Formula & Space group & System & Functional & Remark & Result \\
\hline
interstitial Sb impurity in carbon-doped silicon oxide (SiCOH) with 2 CH3 per 3 Si & - & electron chemical potential at midgap & HSE06 on r²SCAN geometries & not checked against measurements; the glass is a bond-switching model & most stable charge state 0.00 e \\
adsorbed BH$_{2}$F on Ir(211) & - & - & optB88-vdW//rev-vdW-DF2 & the same calculation in rev-vdW-DF2 missed its lab check on binding energies; a bond is so stretched that an adsorbate may be little more than its pieces; some starts fell apart, so it may be short-lived & harmonic free energy of adsorption at 10 Pa (200 °C) -0.03 eV; harmonic free energy of adsorption at 10 Pa (300 °C) 0.21 eV; harmonic free energy of adsorption at 10 Pa (400 °C) 0.46 eV \\
gas-phase dissociative ionization e⁻ + InMe(tBu) → InMe⁺ + tBu + 2 e⁻ & - & - & B2GP-PLYP-D3(BJ)//ωB97X-D3(BJ) & not checked against measurements & thermochemical threshold energy at 0 K 7.97 eV \\
gaseous ZrF(NMe2) & - & name: (dimethylamido)fluorozirconium & r²SCAN-D4//ωB97X-D3(BJ) & not checked against measurements & anion vertical detachment energy 0.59 eV \\
gas-phase electron-impact dissociative ionization e + RuOCl → RuCl⁺ + O + 2e & - & - & ωB97M-V//ωB97X-D3(BJ) & not checked against measurements; a ground state's spin is unsure & thermochemical threshold energy at 0 K 12.67 eV \\
β-trisilicon tetranitride & P6$_{3}$/m, No. 176 & Pt at the Si position & r²SCAN with HSE06 band edges & spin-orbit coupling matters here, and is left out; less sure for a partly filled d or f shell; an unsure finite-size correction; the host's gap may be too narrow & transition level above valence band (-3/-4) 4.37 eV; transition level below conduction band (-3/-4) 1.39 eV \\
amorphous In-Ga-Zn oxide (In:Ga:Zn = 3:1:1) & - & O atom (bonded to 4 In at 2.12 to 2.29 Å), defect-free, quenched sample 3 & LAK on r²SCAN geometries & such values missed their lab check; a learned potential made the glass & quadrupole coupling C_Q of ¹⁷O 2.73 MHz \\
the aqueous equilibrium [Si(OH)4] + C6H5NO2 ⇌ [Si(C6H4NO2)(OH)3] + H2O & - & ligand, in any protonation state: picolinate & PBE0-D3(BJ)/SMD//B3LYP-D4 with no outer waters & not checked against measurements, and ωB97M-V/SMD's mean absolute error on binding constants is 8.1 log units & log10 of the equilibrium constant at 25 °C -4.2 \\
1L MoS$_{2}$, adsorbed hydrogen at an areal density of 8.6 atoms/nm² & - & reaction 1/2 H2(g) → H(surface), periodic surface cell, 1.40 nm² in area & HSE06//r²SCAN+rVV10 & not checked against measurements; a rebuilt layer, which a real surface needn't reach & mean reaction energy (from zero up to this coverage) 0.93 eV; mean reaction energy (from 5.7 per nm² up to this coverage) 0.03 eV \\
Os (osmium) & P6$_{3}$/mmc, No. 194 & freestanding NW (wire axis ∥ [10$\bar{1}$0], D = 0.48 nm), 6 atoms per unit cell, T = 300 K, transport along the wire axis & PBEsol on rescaled r²SCAN geometries & not checked against measurements & ballistic conductance 3.68 G₀; ballistic conductance per cross-sectional area 1.62 ×10¹⁵ S/m²; ratio to the bulk's ballistic conductance per area 1.42; ratio to the bulk's conductivity (at the same constant relaxation time) 0.523; share of the ballistic conductance in the majority spin channel 49 % \\
amorphous ternary oxide containing indium and gallium in a mole ratio of 3 to 1 & - & O atom (bonded to 4 In; 3.97 Å from the defect) at interstitial H (charge -1; as H on metal; nearest metals Ga at 1.5 Å, In at 2.3 Å, In at 2.5 Å, In at 3.3 Å and Ga at 3.4 Å) & r2SCAN & not checked against measurements; a learned potential made the glass; usually not the lowest form at this charge; includes a lasting rearrangement of the glass; without the cell's charged background, about 0.2 eV higher per unit of positive charge; with the core hole its sign may differ & initial-state O 1s binding-energy shift (relative to its element's mean in the defect-free film) -0.29 eV; initial-state O 1s binding-energy shift (relative to the same atom without the defect) -0.32 eV \\
a-In–Ga–Zn–O with cation ratio In:Ga:Zn = 4:2:3 & - & Ga atom (bonded to 4 O at 1.83 to 1.91 Å), defect-free, melt-quenched sample 5 & HSE06 on r²SCAN geometries & such values missed their lab check; a learned potential made the glass & quadrupole coupling C_Q of ⁷¹Ga -14.2 MHz \\
hexafluoroacetylacetone (enol) adsorbed on AlN(0001), with NH2 on three in four of the top Al atoms and NH3 on the rest & - & adsorbed as the whole molecule, 1.00 per square nanometre & RPBE-D3//r²SCAN+rVV10 & not checked against measurements; the slab has an unscreened polarization field; at best metastable, as a reacted form is lower in r2SCAN+rVV10 & adsorption energy (negative if bound) -0.51 eV \\
the gas-phase dissociation Ru(CO)4(NCMe) → Ru(CO)4 + MeCN & - & NCMe: acetonitrile & PBE0-D3(BJ)//ωB97X-D3(BJ) & not checked against measurements & bond dissociation energy at 0 K 0.88 eV \\
AsH3 adsorbed on Mo(110), with half a layer of O in threefold hollows (2×1) & - & coverage 0.89 per nm², reacted: split into AsH (on Mo) and 2 × H (on Mo), 2 As-H bonds opened & RPBE & not checked against measurements; other products may be lower & reactive adsorption energy from the gas (negative if exothermic) -1.09 eV \\
reduced-density amorphous InGaZnO$_{4}$ (ρ = 5.53 g cm⁻³) & - & O atom (bonded to 1 Ga and 3 Zn; 3.91 Å from the defect) at interstitial H (charge +1; as a hydroxyl; nearest metals Ga at 2.3 Å, Zn at 2.6 Å, Zn at 2.9 Å, Zn at 3.6 Å and Zn at 3.6 Å) & r2SCAN & such values missed their lab check; a learned potential made the glass; includes a lasting rearrangement of the glass & quadrupole coupling C_Q of ¹⁷O 1.82 MHz; field-gradient asymmetry η 0.58 \\